Calculated properties

r²SCAN run on Sr2Pd2In in C2/c finished: vibrational free energy at 50 K = 17 meV per atom, vibrational free energy at 100 K = 10 meV per atom, vibrational free energy at 200 K = -19 meV per atom, vibrational free energy at 298 K = -60 meV per atom, vibrational free energy at 600 K = -230 meV per atom, vibrational free energy at 1000 K = -515 meV per atom
r2SCAN+U run on tavorite lithium iron fluorosulfate finished: vibrational free energy at 50 K = 83 meV per atom, vibrational free energy at 100 K = 81 meV per atom, vibrational free energy at 200 K = 72 meV per atom, vibrational free energy at 298 K = 56 meV per atom, vibrational free energy at 600 K = -25 meV per atom, vibrational free energy at 1000 K = -186 meV per atom